r²SCAN run on ScV2Ga4 (I4/mmm), (101) surface, 12.0 Å film finished: γ_surf = 1.7 J/m²
SevenNet-0 (machine-learned potential) run on MoPt3Cu2 (101) surface (P4/mmm), 5.3 Å film finished: γ_surf = 1.8 J/m²
PET-OMat-S (machine-learned potential) run on Ba3As (11-20) surface (R-3m), 4.6 Å film finished: γ_surf = 0.3 J/m²
GGA-PBEsol run on LaRuFeP2 (100) surface (I-4m2), 3.9 Å film finished: γ_surf = 1.8 J/m²
HSE run on Hf3Zr3GaBi2 (10-10) surface (P-62m), 19.7 Å film (remark: doubtful: it includes the strain energy of another functional's geometry) finished: γ_surf = 1.6 J/m²
PET-OMAD-S (machine-learned potential) run on Mg2CdS3 (Fdd2), (010) surface, 18.1 Å film finished: γ_surf = 0.5 J/m²
GGA-PBEsol run on La2Pt3PdSn2 (11-20) surface (P3m1), 4.6 Å film finished: γ_surf = 1.1 J/m²
HSE03 run on SrCuZnGe2 (100) surface (P4/nmm), 8.6 Å film (remark: doubtful: it includes the strain energy of another functional's geometry) finished: γ_surf = 0.8 J/m²
SevenNet-0 (machine-learned potential) run on AcCuF6 (R-3m), (11-20) surface, 10.7 Å film finished: γ_surf = 0.3 J/m²
PET-OMat-S (machine-learned potential) run on Mg7InSn2 (100) surface (I4/mmm), 7.2 Å film finished: γ_surf = 0.5 J/m²
PET-OMAD-S (machine-learned potential) run on AgCuAu2Sn2 (010) surface (Cmme), 6.6 Å film finished: γ_surf = 0.7 J/m²
GGA-PBEsol run on SrAu2SnS4 (I222), (010) surface, 19.0 Å film finished: γ_surf = 0.3 J/m²
optB88-vdW run on TiV5W6 (Immm), (001) surface, 19.5 Å film (remark: doubtful: it includes the strain energy of another functional's geometry) finished: γ_surf = 3.1 J/m²
r²SCAN run on Y3Au5 (10-10) surface (P-62m), 6.3 Å film finished: γ_surf = 1.3 J/m²
mBEEF run on Hf3RhCu2 (P4/mmm), (101) surface, 9.2 Å film (remark: doubtful: it includes the strain energy of another functional's geometry) finished: γ_surf = 1.9 J/m²
mBEEF run on V2Mo (110) surface (I4/mmm), 10.6 Å film (remark: doubtful: it includes the strain energy of another functional's geometry) finished: γ_surf = 2.7 J/m²
HSE run on Nb2VSi2 (101) surface (P4/mbm), 12.4 Å film (remark: doubtful: it includes the strain energy of another functional's geometry) finished: γ_surf = 2.7 J/m²
HSE run on TaWCr2 (110) surface (Fm-3m), 4.3 Å film (remark: doubtful: it includes the strain energy of another functional's geometry) finished: γ_surf = 3.4 J/m²
r²SCAN run on TaSiP (P4/nmm), (100) surface, 8.5 Å film finished: γ_surf = 2.1 J/m²
LDA run on BaCaAs2 (P-6m2), (11-20) surface, 7.1 Å film (remark: doubtful: it includes the strain energy of another functional's geometry) finished: γ_surf = 0.8 J/m²
r²SCAN run on NaAcPo2 (R-3m), (10-10) surface, 8.3 Å film finished: γ_surf = 0.6 J/m²
HISS run on Hf2NiSi2 (100) surface (P4/mbm), 9.2 Å film (remark: doubtful: it includes the strain energy of another functional's geometry) finished: γ_surf = 2.3 J/m²
GGA-PBEsol run on Ti4Fe (101) surface (I4/m), 11.0 Å film finished: γ_surf = 2.4 J/m²
HSE run on Fe2Si (P-62m), (10-10) surface, 22.2 Å film (remark: doubtful: it includes the strain energy of another functional's geometry) finished: γ_surf = 1.8 J/m²